Crystal & System & Method & Remark & Ga 2p3/2 binding energy (referenced to the vacuum level of the adsorbate-free surface, calibrated to one measured line) [eV] \\
\hline
pristine GaN(10-10) & surface Ga atom (bonded to 3 N, and to O of the adsorbate; level with the adsorbate-free surface's top heavy atom) beside intact adsorbed W(CO)6, coverage 1.01 per nm² & r2SCAN ΔSCF on r2SCAN+rVV10 geometries & its lab check passed, but had no case like this; its calibration, in a metal, may not carry over; at best metastable, as a reacted form is lower & 1121.99 \\